Computed values

HSE06 gives BeCdZn2P8 (No. 5) a theoretical direct band gap of 2.15 eV and a theoretical band gap including spin-orbit coupling of 1.87 eV.
r2SCANh predicts that Ag3AuIn2(SO4)6 (No. 12) has a mean atomic volume of 13.5 Å^3/atom.
r2SCAN predicts that ScCu4Zn (F-43m) has a ΔE_f of -0.23 eV atom⁻¹.
r2SCAN gives the (103) facet of ThTiN2 (No. 59) an electron work function of 2.72 eV.